First-principles data

Formula; Space group; Case; Functional; Remark; Defect formation enthalpy ΔH_f [eV]
Pt2S2SeTe; P2/m; neutral S-on-Se antisite defect, 24-atom cell, from the pure elements; r2SCAN+rVV10; -; -0.02
cubic potassium bismuthate; Pn-3; neutral O monovacancy (2-fold site), 60-atom cell, from the pure elements; SevenNet-l3i5 (machine-learned potential); -; 1.00
In2Al3N5; R3m; neutral Al monovacancy (site 2 of 3), 40-atom cell, from the pure elements; PET-OMat-S (machine-learned potential); -; 8.47
Hf2ZrSiC4; P3m1; neutral Hf-on-Zr antisite defect, 32-atom cell, from the pure elements; PBEsol; -; -0.14
Y2Sn3Sb; I41/amd; neutral Y-on-Sn antisite defect (12-fold site), 24-atom cell, from the pure elements; r2SCAN; -; 1.06
TiRh4Al3; P4/mmm; neutral Al monovacancy (site 3 of 3), 32-atom cell, from the pure elements; SOGGA; doubtful: it includes the strain energy of another functional's geometry; 2.41
CaCoC2O6; R-3; neutral Co monovacancy, 40-atom cell, from the pure elements; PBEsol; doubtful; 1.00
TaNb14Mo; P4/mmm; neutral N at an interstitial site, 32-atom cell, from the pure elements; r2SCAN; -; -2.82
Cd2ZnS2Se; P3m1; neutral F at an interstitial site, 24-atom cell, from the pure elements; PBEsol; -; -1.77
La3ScO6; R-3; neutral Sc monovacancy (site 2 of 2), 40-atom cell, from the pure elements; r2SCAN; -; 14.60
Cd4SSeTe2; P-4m2; neutral Te-on-Se antisite defect, 32-atom cell, from the pure elements; vdW-DF2; doubtful: it includes the strain energy of another functional's geometry; 0.72
Sc2Zn3Si; Fmmm; neutral Sc monovacancy (next to 2 Sc, 2 Si and 10 Zn), 36-atom cell, from the pure elements; LDA; doubtful: it includes the strain energy of another functional's geometry; 3.04
BaLaTe2; P4/mmm; neutral Ba-on-La antisite, 32-atom cell, from the pure elements; r2SCAN+D4; -; -0.75
Fe7Ir; I4/mmm; neutral Fe-on-Ir antisite defect, 32-atom cell, Fe-rich; MS-B86bl; doubtful: it includes the strain energy of another functional's geometry; -0.16
MnFe2CoNi8; P4/mmm; neutral Ni monovacancy (site 1 of 3), 48-atom cell, from the pure elements; r2SCAN+rVV10; doubtful: it includes the strain energy of another functional's geometry; 2.14
Ta2WCN2; P1; neutral W monovacancy, 36-atom cell, from the pure elements; r2SCAN; -; 3.70
Fe6BGe2; P-62m; neutral Ge monovacancy, 27-atom cell, from the pure elements; PET-OMat-S (machine-learned potential); -; 1.68
antiperovskite Ca3TlN; -; neutral Ca-on-Tl antisite defect, 40-atom cell, from the pure elements; HSE06; doubtful: it includes the strain energy of another functional's geometry; 1.59
GaB2As2Sb; Cm; neutral F at an interstitial site, 30-atom cell, from the pure elements; HSE06; doubtful: it includes the strain energy of another functional's geometry; -1.88
strontium orthogermanate (Sr2GeO4); I4/mmm; neutral Sr self-interstitial, 35-atom cell, from the pure elements; PBEsol; -; 4.89
Sr3TaTi2O9; P-3m1; neutral O vacancy (next to 2 Ti), 30-atom cell, from the pure elements; HSE06; doubtful: it includes the strain energy of another functional's geometry; 6.42
Zr6PdTe2; P31m; neutral Zr monovacancy (11-fold site), 27-atom cell, from the pure elements; MACE-MPA-0 (machine-learned potential); -; 1.53
KAuCdSe2; P-1; neutral Au interstitial, 30-atom cell, from the pure elements; PET-OMAD-S (machine-learned potential); -; 0.92
Co7Cu; Fm-3m; neutral Cu monovacancy, 32-atom cell, Cu-rich; r2SCAN; -; 1.23
Zr2PdSb3; P-4m2; neutral Pd monovacancy, 24-atom cell, from the pure elements; HSE06; doubtful: it includes the strain energy of another functional's geometry; 1.39
La2Pd4Ga3Al; P-4m2; neutral Ga vacancy (4-fold site), 30-atom cell, from the pure elements; optB88-vdW; doubtful: it includes the strain energy of another functional's geometry; 1.47
RuAl5; I4/mcm; neutral Al vacancy (2-fold site), 24-atom cell, Ru-rich; r2SCAN; -; 1.87
TaMn4Ga; F-43m; neutral Ga vacancy, 24-atom cell, from the pure elements; PBEsol; -; 3.30
RhPtGe; F-43m; neutral Pt-on-Rh antisite defect, 24-atom cell, from the pure elements; r2SCAN+rVV10+SOC; -; 0.16
In3Ga5P7As; Pmm2; neutral In-on-P antisite defect (site 1 of 7), 32-atom cell, from the pure elements; OFR2; doubtful: it includes the strain energy of another functional's geometry; 2.53
InAl3P3As; C2; neutral P-on-As antisite defect, 48-atom cell, from the pure elements; r2SCAN; -; -0.27
Sn3Si4Ge7; Imm2; neutral Sn vacancy (site 3 of 3), 28-atom cell, from the pure elements; HSE06; doubtful: it includes the strain energy of another functional's geometry; 3.05